Computed values

formula; symmetry; system; theory; remark; result
gallium mononitride; -; gallium-site strontium, charge +1, spin 1, about Cs symmetry, nucleus: Ga with 4 N at 1.91 to 1.96 Å, 1.96 Å from the atom with the most spin, mean of 2 alike; DD-PBE0 on HSE06 geometries; -; "nuclear quadrupole coupling constant (NQCC) of gallium-69 21.2 MHz; Voronoi spin population of the atom -0.007 electrons"
monoclinic gallium sesquioxide; -; hafnium–lithium defect pair (Hf(Ga)–Li(Ga)), charge 0, spin 1/2, on the Ga site with 6 O at a mean 2.00 Å and the Ga site with 6 O at a mean 2.00 Å, about C1 symmetry, nucleus: Ga with 6 O at 1.93 to 2.06 Å, 2.06 Å from the atom with the most spin; PBEsol on HSE06 geometries; -; "nuclear quadrupole coupling constant (NQCC) of gallium-69 13.8 MHz; Voronoi spin population of the atom -0.005 electrons"
corundum (aluminum(III) oxide); -; gallium–oxygen defect pair (Ga(Al)–Oᵢ), charge -1, spin 1/2, about C1 symmetry, nucleus: Ga with 6 O at 1.90 to 2.15 Å, part of the defect, 4.08 Å from the atom with the most spin; r2SCAN on HSE06 geometries; this charge is never the stable one; "nuclear quadrupole coupling constant (NQCC) of gallium-69 23.8 MHz; Voronoi spin population of the atom 0.004 electrons"
alpha-quartz SiO2; P3221; Ga on Si's site next to interstitial K, charge +1, spin 1/2, about C1 symmetry, nucleus: Ga with 4 O at 1.75 to 1.93 Å, part of the defect, 1.93 Å from the atom with the most spin; HSE06; HSE06, which gave the structure, may spread the hole too far; "nuclear quadrupole coupling constant (NQCC) of gallium-69 52.9 MHz; η 0.72; Voronoi spin population of the atom -0.011 electrons; local s-channel spin population (PAW-sphere projection) -0.005 electrons; net p-electron spin within the atom's projector augmented-wave sphere -0.011 electrons"